DFT results

r²SCAN run on trigonal Mo4Ta3Ti2 (space group P-3m1, trigonal), (10-10) facet finished: WF = 3.87 eV
r²SCAN run on six-layer hexagonal barium ruthenium trioxide, (0001) facet finished: WF = 4.02 eV
r²SCAN run on cubic ordered Ta0.25Nb0.75 (space group Fm-3m, cubic), (111) facet finished: WF = 3.83 eV
r²SCAN run on Zr6RuO (space group P-1), (010) surface finished: WF = 3.30 eV
r²SCAN run on monoclinic TiZr2N2 (space group C2/m, monoclinic), (101) facet finished: WF = 2.58 eV
r²SCAN run on orthorhombic Nb5Ge4 (space group Pnma, orthorhombic), (111) facet finished: WF = 4.37 eV
r2SCAN+rVV10 run on orthorhombic V2TaC (space group Cmcm, orthorhombic), (010) facet finished: WF = 4.43 eV
r²SCAN run on tetragonal scandium disilicide (ScSi2) (space group I41/amd, tetragonal), (112) facet finished: WF = 4.16 eV
r²SCAN run on ReB2-type tungsten diboride, (10-10) facet finished: WF = 4.35 eV
r²SCAN run on B2 CdLa, (110) facet finished: WF = 3.15 eV
GGA-PBEsol run on Sn4P3 (space group R-3m), (0001) surface finished: WF = 4.53 eV
r²SCAN run on HfZrO (space group P21/c), (30-2) surface finished: WF = 3.18 eV
r²SCAN run on orthorhombic Pd2TmSi (space group Pnma, orthorhombic), (101) facet finished: WF = 3.29 eV
r²SCAN run on Ba3YMg4 (space group P4/mmm), (111) surface finished: WF = 2.63 eV
r²SCAN run on ScTaN2 (space group P63/mmc), (10-11) surface finished: WF = 3.45 eV
rev-vdW-DF2 run on tetragonal BiTi (space group P4/nmm, tetragonal), (001) facet finished: WF = 4.47 eV
r²SCAN run on hexagonal Ga3Nb2Zr3 (space group P63/mcm, hexagonal), (10-12) facet finished: WF = 4.07 eV
r2SCAN+rVV10 run on Y3CuSn2 (space group Pnma), (001) surface finished: WF = 3.70 eV
r²SCAN run on monoclinic Sn2Pd2Ce (space group P21/m, monoclinic), (103) facet finished: WF = 4.05 eV
r²SCAN run on tetragonal Al2Ru (space group I4/mmm, tetragonal), (001) facet finished: WF = 2.90 eV
r²SCAN run on monoclinic NbTi5C3 (space group C2/m, monoclinic), (001) facet finished: WF = 4.38 eV
r²SCAN run on hexagonal TlHf2N (space group P63/mmc, hexagonal), (10-10) facet finished: WF = 3.64 eV
r²SCAN run on monoclinic InIr2La2 (space group C2/c, monoclinic), (11-1) facet finished: WF = 3.16 eV
r²SCAN run on LaGeBi (space group Cmcm), (130) surface finished: WF = 3.56 eV
r2SCAN+rVV10 run on ZrSI (space group Pmmn), (001) surface finished: WF = 4.79 eV
r²SCAN run on rhombohedral OsTi3Zr2 (space group R-3m, rhombohedral), (11-23) facet finished: WF = 3.64 eV
r²SCAN run on orthorhombic GaPdLu (space group Pnma, orthorhombic), (210) facet finished: WF = 3.76 eV
r²SCAN run on cubic PdNa3 (space group Fm-3m, cubic), (210) facet finished: WF = 2.65 eV
r²SCAN run on monoclinic Th5PSe4 (space group C2/m, monoclinic), (31-2) facet finished: WF = 2.61 eV
r2SCAN+rVV10 run on MAX-phase GaTi2N, (10-12) facet finished: WF = 3.65 eV
r2SCAN+rVV10 run on rhombohedral Pb3Se4 (space group R-3m, rhombohedral), (01-15) facet finished: WF = 4.53 eV
r²SCAN run on B2 MnNi (space group Pm-3m), (210) surface finished: WF = 4.16 eV